Calculated properties

Calculations on the reaction O-H* + Ru(acac)2(CO)2 → O-Ru(acac)(CO)2* + Hacac (Ru(acac)2(CO)2 = bis(acetylacetonato)dicarbonylruthenium) at a full inhibitor layer of (dimethylamino)trimethylsilane (bound by SiMe3(NMe2) + H* → SiC3H9* + C2H7N; 2.8 per nm²) on amorphous SiO2 with 4.1 OH per nm² (1.45 nm² cell, gas at 10 Pa) with transition-state theory on HSE06-D3(BJ)//r2SCAN+rVV10 (remark: not checked against measurements; from a constrained structure, not a true saddle; one patch of a glass that a learned potential made; the final products' energy is unknown; the slab has a lower form; with estimated vibrations) yield a base-10 logarithm of the per-site net rate in s⁻¹ at 150 °C, assuming no competing reactions of -44.6, a base-10 logarithm of the per-site net rate in s⁻¹ at 250 °C, assuming no competing reactions of -36.9 and a base-10 logarithm of the per-site net rate in s⁻¹ at 350 °C, assuming no competing reactions of -31.6.

Calculations on the reaction MoCl5 → MoCl4* + Cl* at a full inhibitor layer of 1,2,4-triazole (bound by triazole → C2H3N3*; 2.6 per nm²), less one molecule per cell, on clean Mo(110) surface (1.54 nm² supercell, gas pressure 10 Pa) with transition-state theory on optB88-vdW//r2SCAN+rVV10 (remark: not checked against measurements; an upper limit; with estimated vibrations) yield a base-10 logarithm of the per-site net rate in s⁻¹ at 250 °C, assuming no competing reactions of 4.1, a base-10 logarithm of the per-site net rate in s⁻¹ at 400 °C, assuming no competing reactions of 4.1 and a base-10 logarithm of the per-site net rate in s⁻¹ at 550 °C, assuming no competing reactions of 4.0.

With transition-state theory on HSE06-D3(BJ)//r2SCAN+rVV10, we obtain for the reaction HfCl4 → HfCl3* + Cl* on wurtzite-type CoO(0001) surface with a bridging OH coverage of 5.7 nm⁻² (model of the native oxide of Co) (1.40 nm² supercell, gas pressure 10 Pa) (remark: r2SCAN+rVV10 missed its lab check on sticking probabilities; includes a rearrangement of the surface) a base-10 logarithm of the per-site net rate in s⁻¹ at 150 °C, assuming no competing reactions of 4.2, a base-10 logarithm of the per-site net rate in s⁻¹ at 250 °C, assuming no competing reactions of 4.1, a base-10 logarithm of the per-site net rate in s⁻¹ at 350 °C, assuming no competing reactions of 3.9 and a base-10 logarithm of the per-site net rate in s⁻¹ at 450 °C, assuming no competing reactions of 3.6.

Calculations on the reaction [C7H5O]* + Mo(CO)6 → [C7H5O]Mo(CO)5* + CO at a full inhibitor layer of benzaldehyde (bound by benzaldehyde → C7H5O* + ½ H2; 2.0 per nm²) on clean W(110) surface (1.48 nm² supercell, gas pressure 10 Pa) with transition-state theory on rev-vdW-DF2//r2SCAN+rVV10 (remark: not checked against measurements; with estimated vibrations) yield a base-10 logarithm of the per-site net rate in s⁻¹ at 150 °C, assuming no competing reactions of -14.0, a base-10 logarithm of the per-site net rate in s⁻¹ at 250 °C, assuming no competing reactions of -11.9 and a base-10 logarithm of the per-site net rate in s⁻¹ at 350 °C, assuming no competing reactions of -10.3.

Calculations on the reaction C5H4N* + H2 → pyridine + H* at a full inhibitor layer of pyridine (bound by pyridine → C5H4N* + ½ H2; 4.5 per nm²) on bare TiN(100) (1.78 nm² cell, gas at 10 Pa) with transition-state theory on rev-vdW-DF2//r2SCAN+rVV10 (remark: r2SCAN+rVV10 missed its lab check on layers' densities and losses) yield a base-10 logarithm of the per-site net rate in s⁻¹ at 150 °C, assuming no competing reactions of -3.5, a base-10 logarithm of the per-site net rate in s⁻¹ at 250 °C, assuming no competing reactions of -2.3, a base-10 logarithm of the per-site net rate in s⁻¹ at 350 °C, assuming no competing reactions of -1.6 and a base-10 logarithm of the per-site net rate in s⁻¹ at 450 °C, assuming no competing reactions of -1.0.

With transition-state theory on rev-vdW-DF2//r2SCAN+rVV10, we obtain for the reaction Hf(NMe2)4 → Hf(NMe2)3* + NMe2* (Hf(NMe2)4 = tetrakis(dimethylamido)hafnium) on amorphous HfO2 with 6.7 OH per nm² (1.19 nm² cell, gas at 10 Pa) (remark: this method missed its lab check on sticking probabilities; crowded by its periodic images; includes a rearrangement of the surface; one patch of a glass that a learned potential made; the product can fall back, so it assumes a further step that takes 1 s; with estimated vibrations) a base-10 logarithm of the per-site net rate in s⁻¹ at 150 °C, assuming no competing reactions of -14.8, a base-10 logarithm of the per-site net rate in s⁻¹ at 250 °C, assuming no competing reactions of -15.8, a base-10 logarithm of the per-site net rate in s⁻¹ at 350 °C, assuming no competing reactions of -16.6 and a base-10 logarithm of the per-site net rate in s⁻¹ at 450 °C, assuming no competing reactions of -17.2.

With transition-state theory on r2SCAN+rVV10, we obtain for the reaction BuPO3H2 → C4H10O3P* + H* (by C-H scission; BuPO3H2 = butylphosphonic acid) on clean Co(0001) surface (1.47 nm² supercell, gas pressure 10 Pa) (remark: this method missed its lab check on sticking probabilities; assumes that the H is carried off; with estimated vibrations) a base-10 logarithm of the per-site net rate in s⁻¹ at 150 °C, assuming no competing reactions of 0.2, a base-10 logarithm of the per-site net rate in s⁻¹ at 250 °C, assuming no competing reactions of 2.6, a base-10 logarithm of the per-site net rate in s⁻¹ at 350 °C, assuming no competing reactions of 3.2 and a base-10 logarithm of the per-site net rate in s⁻¹ at 450 °C, assuming no competing reactions of 2.6.

With transition-state theory on rev-vdW-DF2//r2SCAN+rVV10, we obtain for the reaction MoO2Cl* + H2 → MoHO2* + HCl on amorphous TiO2 with 4.1 OH per nm², carrying the product of O-H* + MoO2Cl2 → O-MoO2Cl* + HCl (1.46 nm² cell, gas at 10 Pa) (remark: not checked against measurements; one patch of a glass that a learned potential made; the precursor's own reaction is doubtful) a base-10 logarithm of the per-site net rate in s⁻¹ at 150 °C, assuming no competing reactions of -12.9, a base-10 logarithm of the per-site net rate in s⁻¹ at 250 °C, assuming no competing reactions of -10.0, a base-10 logarithm of the per-site net rate in s⁻¹ at 350 °C, assuming no competing reactions of -8.0 and a base-10 logarithm of the per-site net rate in s⁻¹ at 450 °C, assuming no competing reactions of -6.6.